Calculated properties

According to LAK, Al3Ru (Pm-3n, cubic) has a N(E) within ~0.2 eV of EF of 0.344 states/eV per atom.
At the HSE12+SOC level, In3AlSbN3 (Pmm2) (remark: doubtful) shows a N(E) within ~0.2 eV of EF of 0.090 states/eV per atom.
According to OFR2, Ti2Se (P63/mmc) (-3.6% biaxial strain in the (0001) plane, other dimensions held) has a N(E) within ~0.2 eV of EF of 0.509 states/eV per atom, an elastic strain energy of 40.84 meV per atom and an average in-plane stress (tensile positive) of -10.95 GPa.
According to OFR2, manganese disilicide (P4/mmm, tetragonal) has a N(E) within ~0.2 eV of EF of 0.565 states/eV per atom, a mean magnitude of the group velocity on the Fermi surface of 2.216 10⁵ m/s, a spin polarization ratio near the Fermi energy of -67.50 % and a highest spin magnetic moment among all atomic sites of 0.682 Bohr magnetons.
According to r²SCAN+rVV10, GaBi (Fm-3m) has a N(E) within ~0.2 eV of EF of 0.546 states/eV per atom and a mean magnitude of the group velocity on the Fermi surface of 12.63 10⁵ m/s.
At the GGA-PBEsol level, CoCrTa2 (Fm-3m, cubic) shows a N(E) within ~0.2 eV of EF of 0.692 states/eV per atom, a mean magnitude of the group velocity on the Fermi surface of 3.324 10⁵ m/s, a spin polarization ratio near the Fermi energy of 49.12 %, a shear modulus (VRH average) of 89.08 GPa, an E_Hill of 237.6 GPa and a C11 of 375.1 GPa.
According to r²SCAN, IrSc2Sn (P4/mmm, tetragonal) has a N(E) within ~0.2 eV of EF of 0.540 states/eV per atom, a Drude ħω_p (rms average over x, y and z) of 3.958 eV, a ħω_p,ab of 3.656 eV, an intraband plasma energy for polarisation parallel to the c axis of 4.503 eV, a ⟨ρλ⟩ (orientational average) of 15.80 10⁻¹⁶ Ω m² and a ρλ perpendicular to the c-axis of 18.00 10⁻¹⁶ Ω m².
At the r²SCAN-L level, AgCuGeTe4Zn (I-4, tetragonal) ((001) in-plane biaxial strain of -1.5%) shows a N(E) within ~0.2 eV of EF of 0.082 states/eV per atom.
At the r²SCAN level, CoCuTiW (Pmmm, orthorhombic) shows a N(E) within ~0.2 eV of EF of 0.836 states/eV per atom and a mean magnitude of the group velocity on the Fermi surface of 3.929 10⁵ m/s.
According to r²SCAN, Ru4TaTi3 (Pmmm, orthorhombic) has a N(E) within ~0.2 eV of EF of 0.368 states/eV per atom.
According to AM05+SOC, NbRu2Ti (Fm-3m, cubic) has a N(E) within ~0.2 eV of EF of 0.995 states/eV per atom and a mean magnitude of the group velocity on the Fermi surface of 3.109 10⁵ m/s.
According to DFT-LDA, AgAsY (P-6m2, hexagonal) (using the YPdAs cell parameters) has a N(E) within ~0.2 eV of EF of 0.519 states/eV per atom and a mean magnitude of the group velocity on the Fermi surface of 4.674 10⁵ m/s.